Calculated properties

compound & method & remark & E_elec(products) − E_elec(reactants) [eV] & Gibbs reaction energy at 200 °C, all gases at 1 bar each [eV] & Gibbs reaction energy at 300 °C, all gases at 1 bar each [eV] & Gibbs reaction energy at 400 °C, all gases at 1 bar each [eV] \\
\hline
reaction of Mo(CO)6 gas with 3 H2O gas to form solid molybdenum, 3 CO2(g), 3 CO(g) and 3 H2(g) & rev-vdW-DF2 & this method missed its lab check, putting depositions too far uphill & 2.77 & -0.75 & -1.35 & -1.94 \\
the reaction 2 WOCl4(g) + 3 H2(g) → W(s) + WO2Cl2(g) + 6 HCl(g) & RPBE//rev-vdW-DF2 & this method missed its lab check, putting depositions too far uphill & 1.45 & -0.07 & -0.38 & -0.69 \\